the reaction CH3NCH* → CH3N* + CH* on Si-terminated ZrSi2(021) (axes c < a < b) by harmonic transition-state theory on RPBE//rev-vdW-DF2 -> log10 of the forward rate coefficient in s⁻¹ at 200 °C 1.3, log10 of the forward rate coefficient in s⁻¹ at 300 °C 3.3, log10 of the forward rate coefficient in s⁻¹ at 400 °C 4.7, lg(k$_{rev}$/s⁻¹) at 300 °C, site-normalised, unit coverages -4.1
bare Ru(0001) slab, reaction [C5H6O2]H* + Ti(NMe2)4 → [C5H6O2]Ti(NMe2)3* + HNMe2 (Ti(NMe2)4 = tetrakis(dimethylamido)titanium) at a full inhibitor layer of acetylacetone (enol) (bound by Hacac → C5H7O2* + ½ H2; 2.5 per nm²), less one molecule per cell,, 1.57 nm² cell, gas at 10 Pa by transition-state theory on rev-vdW-DF2//r2SCAN+rVV10 (remark: not checked against measurements; with estimated vibrations) -> log10 of the rate constant from the adsorbed state in s⁻¹ at 250 °C 9.8, log10 of the back-reaction rate constant in s⁻¹ at 250 °C 9.8, log10 of the reaction probability at 250 °C -2.7
InGaZnO$_4$ (amorphous, 6.9 surface OH per nm²), C atom (in C2H5; bonded to 3 H and C) of reacted AlEt3 (split into C4H10Al (on O) and C2H5 (on Ga)), coverage 0.86 per nm² by HSE06 ΔSCF on r2SCAN+rVV10 geometries (remark: not checked against measurements; one small patch, and a learned potential made the glass; the surface is metastable, as it has a lower form; other products may be lower) -> ΔBE(C 1s) vs. C bonded to 3 H and C in AlEt3(g) -0.62 eV
SnF$_2$Cl⁺ formation from gas-phase SnF$_2$Cl$_2$ (e⁻ + SnF$_2$Cl$_2$ → SnF$_2$Cl⁺ + Cl + 2e⁻) by ωB97M-V//ωB97X-D3(BJ) (remark: not checked against measurements) -> minimum energy thermochemically required for the reaction at 0 K 13.09 eV
alpha-quartz germanium(IV) oxide in P3$_1$21, substitutional P on the O site by DD-RSH-CAM -> shortest P–O separation, defect charge +5 1.53 Å, magnitude of the P displacement from its lattice site for defect charge +5 1.22 Å, shortest P–O separation, defect charge +3 1.54 Å, magnitude of the P displacement from its lattice site for defect charge +3 0.86 Å, shortest P–O separation, defect charge +1 1.62 Å, magnitude of the P displacement from its lattice site for defect charge +1 0.96 Å
bare AlN(10-10), band of the rock of CH3 bonded to N (the 2nd highest in wavenumber of 4 such; one mode per cell) at the reacting site after the step SiMe3(NMe2) → SiMe3* + NMe2*, 0.9 nm² cell by rev-vdW-DF2 (remark: the product may have lower forms) -> harmonic frequency 1114 cm⁻¹
SiI$_2$(CH$_3$)$_2$/Mo(110) by rev-vdW-DF2 (remark: some starts fell apart, so it may be short-lived) -> shortest I-Mo distance (adsorbate I, surface Mo) 2.86 Å, d$_{max}$(C-Si) within the adsorbate 1.88 Å, d$_{max}$(Si-I) within the adsorbate 2.66 Å
cyclo[C(CH$_2$CH$_3$)CH$_2$CH$_2$CH$_2$CH$_2$]* on Al/Co-terminated CoAl(110) by RPBE//rev-vdW-DF2 (remark: the same calculation in rev-vdW-DF2 missed its lab check; some starts fell apart, so it may be short-lived) -> formation energy with CH$_4$(g) and H$_2$(g) as reference states 7.40 eV
alpha-quartz silicon(IV) oxide in P3$_2$21, complex of substitutional B on the Si site and an O vacancy, charge 0, C1 symmetry, local vibrational mode: the 2nd highest of 4 by r2SCAN -> KE(defect B)/KE(mode) 0.54, mode kinetic energy fraction on O at 1.37 Å from the defect B atom (higher value of 2 such neighbors) 0.19, fraction of the mode's kinetic energy on an O atom 1.37 Å from the defect's B (smaller fraction of 2 such atoms) 0.14, angle of the mode eigenvector to the crystallographic c axis at the defect's boron atom 76 deg
Si$_{0.5}$Ge$_{0.5}$(100) 2×1 with a single H bonded to each dimer atom, etch step (*Si)2(*SiH)GeH + H2O2(g) → (*Si)(*SiH)GeH(OH) + *Si(OH) (H2O2 breaking the Ge-Si back bond), at a site where one Ge atom starts bonded to H at 1.54, Si at 2.40, Si at 2.41, Si at 2.44 Å, 1.22 nm² cell by r2SCAN+rVV10 (remark: one random arrangement of the alloy) -> product-state length of the new Ge-O bond 1.84 Å, product-state length of the new Si-O bond 1.65 Å
clean (0001)-oriented α-Al$_2$O$_3$ surface, Cl atom (bonded to Al, and to Al of the surface) of intact adsorbed AlMe2Cl, coverage 0.73 per nm² by r2SCAN ΔSCF on r2SCAN+rVV10 geometries (remark: its lab check passed, but had no case like this) -> Cl 2p3/2 BE (vs. E$_{vac}$ of the adsorbate-free surface, one-point calibration to experiment) 204.90 eV
bare TiN(100) surface, (1-ethyl-1,4-cyclohexadiene)(ethylbenzene)ruthenium adsorbed on a full inhibitor layer of pyridine (bound by pyridine → C5H4N* + ½ H2; 4.5 per nm²), 1.78 nm² cell by r2SCAN+rVV10 (remark: not checked against measurements; its electronic state is in doubt) -> adsorption energy of the intact molecule, negative when bound -0.66 eV